Computed values

At the r2SCAN level, Sr6Gd2Al4O15 in C2 shows a Curie–Weiss temperature of -0.008 K.
According to r2SCAN+U, La3Mn2Sb3O14 in R-3m has a Curie–Weiss temperature of -5.8 K.